DFT results

rev-vdW-DF2//r2SCAN+rVV10 predicts that the removal of one surface atom as H2O(g) on hydroxylated monoclinic HfO2(-111), with 2.3 terminal OH and 2.3 bridging OH per nm², after adsorbing 1.5 HCl per nm² (1.31 nm² cell) (remark: not checked against measurements; an upper bound) has a removal energy at the easiest site found, with any ligands taken from the surface of 1.23 eV. RPBE//r2SCAN+rVV10 gives the removal of one surface atom as AlH(g) on initially bare Al(111), after adsorbing 14.5 H per nm² (0.83 nm² cell) (remark: not checked against measurements; a rebuilt layer, which a real surface needn't reach; an upper bound) a removal energy at the easiest site found, with any ligands taken from the surface of 2.86 eV. rev-vdW-DF2//r2SCAN+rVV10 gives the removal of one surface atom as SiH2(g) on Si(110):H with one H on every top-layer Si atom, plus 1.6 adsorbed H per nm² (1.25 nm² surface cell) (remark: not checked against measurements; a rebuilt layer, which a real surface needn't reach; an upper bound) a removal energy at the easiest site found, with any ligands taken from the surface of 3.42 eV. rev-vdW-DF2//r2SCAN+rVV10 gives the removal of one surface atom as CuCl2(g) on Cl-covered Cu(100) at a coverage of 7.9 Cl atoms/nm², starting from the clean surface (1.01 nm² surface cell) (remark: not checked against measurements; an upper bound) a removal energy at the easiest site found, with any ligands taken from the surface of 3.89 eV. rev-vdW-DF2//r2SCAN+rVV10 gives the removal of one surface atom as GeCl4(g) on initially bare Ge(100), with buckled dimers (p(2×2)), after adsorbing 4.7 Cl per nm² (1.28 nm² cell) (remark: not checked against measurements; an upper bound) a removal energy at the easiest site found, with any ligands taken from the surface of 4.06 eV. RPBE//r2SCAN+rVV10 predicts that the removal of one surface atom as AlF3(g) on OH-covered am-Al2O3 in a rearranged geometry, with 5.4 × 10¹⁴ OH/cm² replaced by F (1.11 nm² surface cell) (remark: not checked against measurements; a rebuilt layer, which a real surface needn't reach; an upper bound; one patch of a glass that a learned potential made) has a removal energy at the easiest site found, with any ligands taken from the surface of 1.89 eV. r2SCAN+rVV10 gives the removal of one surface atom as NH3(g) on TiN(100) + 8.4 H/nm² (adsorbed on the bare surface) (0.71 nm² surface cell) (remark: not checked against measurements; a rebuilt layer, which a real surface needn't reach; an upper bound) a removal energy at the easiest site found, with any ligands taken from the surface of 1.49 eV. RPBE//r2SCAN+rVV10 gives the removal of one surface atom as ZnF2(g) on ZnO (0001) facet (wurtzite, fluorinated, bridging F density 5.6 nm⁻²) after an areal HF uptake of 0.9 nm⁻² (1.08 nm² surface cell) (remark: not checked against measurements; a rebuilt layer, which a real surface needn't reach; an upper bound; the polar slab has an unscreened field) a removal energy at the easiest site found, with any ligands taken from the surface of 2.77 eV. rev-vdW-DF2//r2SCAN+rVV10 gives the removal of one surface atom as GaCl3(g) on initially clean amorphous InGaZnO4 after adsorption of 12.0 HCl/nm² (1.16 nm² surface cell) (remark: not checked against measurements; a rebuilt layer, which a real surface needn't reach; an upper bound; one patch of a glass that a learned potential made) a removal energy at the easiest site found, with any ligands taken from the surface of 3.14 eV. HSE06//r2SCAN+rVV10 gives the removal of one surface atom as PF3(g) on InP(110) + 5.4 F/nm² (adsorbed on the bare surface) (1.47 nm² surface cell) (remark: not checked against measurements; a rebuilt layer, which a real surface needn't reach; an upper bound) a removal energy at the easiest site found, with any ligands taken from the surface of 3.45 eV. HSE06//r2SCAN+rVV10 predicts that the removal of one surface atom as AlF3(g) on HF-covered AlN(10-10) (4.3 HF/nm², initially bare) (0.93 nm² surface cell) (remark: not checked against measurements; an upper bound) has a removal energy at the easiest site found, with any ligands taken from the surface of 6.98 eV. rev-vdW-DF2//r2SCAN+rVV10 predicts that the removal of one surface atom as SiF4(g) on initially bare Si0.5Ge0.5(100), with buckled dimers (p(2×2)), after adsorbing 4.9 F per nm² (1.23 nm² surface cell) (remark: not checked against measurements; a rebuilt layer, which a real surface needn't reach; an upper bound; one random arrangement of the alloy) has a removal energy at the easiest site found, with any ligands taken from the surface of 1.70 eV.